Calculated properties

[r2SCAN+U, with HSE06's ε∞] BaMo2O3(PO4)(P2O7) [Cc]: static dielectric constant = 10.9
[r2SCAN, with HSE06's ε∞] Ca3VO6 [Cmc21]: static dielectric constant = 11.6
[r2SCANh] MgCd3Te4 [Amm2]: static dielectric constant = 9.4
[r²SCAN] In3GaN4 [Cm]: static dielectric constant = 13.5
[r²SCAN] CuSc5S8 [F-43m]: static dielectric constant = 14.6
[r2SCANh] SrMg3SiN4 [I41/a]: static dielectric constant = 16.5
[r2SCANh] Ti3GeO8 [P2/m]: static dielectric constant = 98.8
[HSE06] RaYInO4 [Pca21]: static dielectric constant = 16.3